Calculated properties

r²SCAN with HSE06 band edges run on t-zirconium(IV) oxide, point defect Co_i, dopant-favourable growth limit, μ_Co − μ_Co(elemental) = 0 eV (remark: a lower state may be missing; an unsure finite-size correction; not checked against measurements) finished: formation energy with Fermi level at valence band top (charge +7) = -11.15 eV, formation energy with Fermi level at valence band top (charge +6) = -10.67 eV, formation energy with Fermi level at valence band top (charge +4) = -7.50 eV
r²SCAN on r²SCAN+rVV10 geometries run on amorphous HfSiO4, reaction Si-O + H2O → Si-OH + H-O of one molecule with one Si-O bond, at one 1.62 Å bond picked as typical, with the attacked Si bonded to 4 O, and the leaving O to 2 Si at an angle of 140° to the bond (remark: barely checked against measurements; a learned potential made the glass; other bonds change too; probably about 0.2 eV too low, to judge by coupled cluster on molecules; the search is unsure in glasses with a metal; the highest of 2 saddles; includes the molecule's move from another atom, where it may react more easily) finished: activation barrier (from the molecule's lowest state beside the bond) = 2.74 eV
r2SCAN meta-GGA run on N-substituted m-phase Hf0.5Zr0.5O2 (P21/c) with an anion-site N fraction of 3.12% and a compensating O-vacancy fraction of 1.56%, epitaxially strained to the (001) plane of the polar phase at +2% biaxial strain, in its own lowest-energy orientation, single Hf16Zr16O61N2 SQS (remark: not checked against measurements) finished: shortest edge of the pseudocubic cell = 5.154 Å, middle edge of the pseudocubic cell = 5.154 Å, longest edge of the pseudocubic cell = 5.368 Å
r²SCAN-D4//ωB97X-D3(BJ) run on GeF + Br channel of gas-phase GeFBr dissociation (remark: not checked against measurements) finished: bond dissociation energy at 0 K = 3.71 eV
HSE06-D3(BJ)//r²SCAN+rVV10 run on amorphous Si3N4 with 4.3 NH2 and 4.3 NH per nm², reaction N-H* + HfCl4 → N-HfCl3* + HCl at a full inhibitor layer of butyltrihydroxysilane (bound by Si(nBu)(OH)3 + NH2* → SiC4H11O3* + NH3; 3.4 per nm²), 1.16 nm² cell (remark: not checked against measurements; its edge-sharing tetrahedra may be unusually reactive; one patch of a glass that a learned potential made; the slab has a lower form) finished: reaction energy (from the separated reactants to the adsorbed products) = 0.88 eV
HSE06-D3(BJ)//r²SCAN+rVV10 run on pristine tetragonal SrTiO3(001) with TiO2 termination, etch step *Ti + *OH + HCl(g) → *Ti-Cl + H2O(g) (HCl turning OH into H2O, with its Cl going to Ti; once the site has reacted with 1 HCl), simulation cell with a 1.21 nm² cross-section parallel to the surface (remark: not checked against measurements; a barrierless path may exist; a better way to the gas may need less; the barrier may be largely the molecule's release from another site) finished: overall barrier (largest rise from any state to a later one, desorption included) = 1.23 eV
r2SCAN meta-GGA run on reduced-density amorphous InGaZnO4 (ρ = 4.75 g cm⁻³), O atom (bonded to 3 In and 1 Zn; 3.34 Å from the defect) at an O vacancy (charge +2; the missing O was bonded to 1 In, 1 Ga and 1 Zn; nearest metals Zn at 2.3 Å, In at 3.3 Å, Ga at 3.3 Å and In at 3.6 Å) (remark: such values missed their lab check; a learned potential made the glass) finished: quadrupole coupling C_Q of ¹⁷O = 2.79 MHz, field-gradient asymmetry η = 0.78
r2SCAN meta-GGA run on CsCl-type RuSi(110) / O (6.7 atoms/nm²) / CsCl-type RuSi(110) stack, from bottom to top, no twist between close-packed directions (remark: an idealized interface; a lower structure may exist) finished: net Bader charge per area of the O = -10.4 e/nm²
rev-vdW-DF2//r²SCAN+rVV10 run on α-quartz SiO2(0001) slab terminated with 9.7 fluorine atoms per nm², etch step (*O)2SiF2 + CF2(g) → (*O)SiF2-CF2-*O (CF2 inserting into the Si-O back bond), computational cell spanning 1.44 nm² in the surface plane (remark: r2SCAN+rVV10 missed its lab check on barriers) finished: activation barrier (from the adsorbed state) = 0.71 eV, transition-state energy (relative to the separated reactants) = 0.53 eV, reverse barrier = 1.13 eV, overall barrier (largest rise from any state to a later one) = 0.71 eV
r2SCAN meta-GGA run on Σ5 (430)_1/(100)_2 ATGB (rotation axis [001]) in FCC Au finished: radius of the largest interstitial hole, to the nearest nucleus = 2.28 Å
r2SCAN meta-GGA run on a-InGaZnO (In:Ga:Zn = 1:3:6), O atom (bonded to 1 Ga and 3 Zn; 2.74 Å from the defect) at an O vacancy holding one H (charge -1; as H on metal; the missing O was bonded to 1 Ga and 2 Zn; nearest metals Ga at 1.5 Å, Zn at 1.7 Å, Zn at 1.8 Å, Zn at 2.7 Å and Ga at 3.3 Å) (remark: not checked against measurements; a learned potential made the glass; metals trap two of the electrons, and in HSE06 such forms are almost never as stable as charge +1; without the cell's charged background, about 0.2 eV higher per unit of positive charge; with the core hole its sign may differ) finished: initial-state O 1s binding-energy shift (relative to its element's mean in the defect-free film) = 0.09 eV, initial-state O 1s binding-energy shift (relative to the same atom without the defect) = -0.08 eV
rev-vdW-DF2 run on solid Al(C14H26N3)(Me)2 (C14H26N3 has SMILES CC(C)(C)NCc1ccc(CNC(C)(C)C)[n-]1), crystal of discrete molecules packed in P-1, 2 f.u. in the primitive cell (remark: this method missed its lab check on differences between like compounds; this functional's sublimation energies depend on the pseudopotentials) finished: static sublimation energy (no vibrations) = 139.0 kJ/mol, sublimation enthalpy at 298 K (estimated as the static energy minus 2RT) = 134.1 kJ/mol, energy to separate the crystal into unrelaxed molecules = 147.7 kJ/mol, energy change of a free molecule on relaxing from its shape in the crystal = -8.7 kJ/mol